wurtzite AlN (P63mc), Y on Al's site next to Zr on Al's site, charge 0, spin 1/2, about Cs symmetry by PBEsol on HSE06 geometries => net spin on all the Al atoms 0.17 electrons, net spin on all the N atoms 0.27 electrons, net spin on all the Y atoms 0.11 electrons, net spin on all the Zr atoms 0.45 electrons